Computed values

DFT (PBEsol) predicts that the Ba2OHI(100) surface (C2/m, monoclinic) (d_slab = 12.2 Å) has a theoretical band-gap energy of 3.1 eV.